| Crystal | Space group | System | Functional | Computed band gap [eV] | experiment |
|---|---|---|---|---|---|
| aluminium antimonide | P4$_2$/mnm, No. 136 | [110] axis strained uniaxially by -0.5% | GLLB-SC | 1.50 | unstrained AlSb (zincblende, F-43m): band gap 1.62 eV |
| ordered Cd$_{0.4}$Hg$_{0.6}$Te | R3m, No. 160 | -1% (0001) biaxial strain | hybrid DFT (HSE06) | 0.41 | - |
| Zn$_3$CaS$_2$Se$_2$ | R3m, No. 160 | - | evGW@r2SCAN | 2.88 | - |
| CsCl-type potassium hydride | - | -2.4% (001) biaxial strain | hybrid DFT (HSE06) | 3.18 | - |